| compound | theory | remark | shortest bond from adsorbate Co to surface Si [Å] | shortest bond from adsorbate Co to surface Co [Å] | shortest bond from adsorbate C to surface Si [Å] | shortest bond from adsorbate N to surface Si [Å] | shortest bond from adsorbate Cl to surface Si [Å] | longest C-N bond length within the adsorbate [Å] |
|---|---|---|---|---|---|---|---|---|
| Co(CH3N(CH3)CH2CHN(CH3)CH3)Cl2 on Si-terminated CoSi2(111) | rev-vdW-DF2 | a bond is so stretched that an adsorbate may be little more than its pieces; some starts fell apart, so it may be short-lived | 2.44 | 2.66 | 1.95 | 2.09 | 2.21 | 1.53 |